Q: What does transition-state theory on HSE06-D3(BJ)//r²SCAN+rVV10 give for the reaction [C4H7O2]* + Ru(tmm)(CO)3 → [C4H7O2]Ru(tmm)(CO)2* + CO (Ru(tmm)(CO)3 = tricarbonyl(trimethylenemethane)ruthenium) at a full inhibitor layer of butanoic acid (bound by nPrCOOH + OH* → C4H7O2* + H2O; 0.7 per nm²) on methylated a-SiO₂ slab modeling SiOCH, bearing 2.8 Si-CH₃ groups and 1.4 OH groups per nm² (1.45 nm² cell, gas at 10 Pa) (remark: not checked against measurements; an unconfirmed saddle; one patch of a glass that a learned potential made; the slab may have a lower form; with estimated vibrations)?
A: The lg(k/s⁻¹) for the reaction starting from the adsorbed state, 250 °C is -6.0.